Within r2SCAN meta-GGA, fcc elemental gallium is found to have a net spin moment of 0.00 Bohr magnetons per atom.